Calculated properties

| crystal | space group | case | functional | remark | result |
|---|---|---|---|---|---|
| tetragonal B4 Pr1 Ru4 | P4_2/n, #86 | - | DFT (LDA) | - | G 108 GPa; E-modulus 285 GPa |
| Cs7Cu3As2 | P-3m1 | - | DFT-r2SCAN | the magnetic order is undecided | largest atomic magnetic moment 0.04 μ_B; magnetic polarization J 0.02 T; unsigned degree of spin polarisation at E_F 5 % |
| monoclinic Ca1 F4 K1 La1 O2 | Cm, #8 | - | DFT-PBEsol | - | B_0 49 GPa |
| rhombohedral As1 Sb1 Te3 | R3m, #160 | - | r2SCAN+rVV10 | - | calculated E_gap 0.30 eV |
| orthorhombic Pd1 Si1 Ti1 | Pnma, #62 | - | DFT-r2SCAN | - | ΔH_f -0.87 eV atom⁻¹ |
| monoclinic B1 C1 Cu1 F4 N2 O1 | Cm, #8 | - | r2SCAN+U+rVV10 | - | average volume per atom 15.8 Å³/atom |
| triclinic Be2 Nb2 O7 | P-1, #2 | - | r2SCAN, harmonic | - | lowest optical phonon frequency ω_opt(Γ) in r2SCAN (< 0 if imaginary) 145 cm⁻¹; highest optical phonon frequency at the Gamma point calculated with r2SCAN without LO/TO splitting 880 cm⁻¹; lowest wavenumber of the cell-doubling phonons calculated with r2SCAN (negative if imaginary) 77 cm⁻¹; frequency of the most unstable phonon mode from r2SCAN (negative, or 0 if all modes are stable) 0 cm⁻¹; ω_max (r2SCAN) 1012 cm⁻¹; phonon DOS centroid (r2SCAN) 453 cm⁻¹ |
| K3NaBe2F8 | P-3m1 | - | DFT-r2SCAN | - | B_0 39 GPa |
| Zr2N | P42/mnm | (301) surface | DFT-r2SCAN | - | electron work function 3.09 eV |
| trigonal Al2 N8 Zr5 | P-3m1, #164 | - | DFT-r2SCAN | - | average volume per atom 11.7 Å³/atom |
| (010)-oriented monoclinic Bi7 O16 Tl8 Y1 surface | P2, #3 | - | DFT-r2SCAN | - | surface energy 0.07 J m⁻² |
| monoclinic In1 O4 Sb1 | P2_1/c, #14 | - | DFT-r2SCAN | - | G 91 GPa; E-modulus 235 GPa |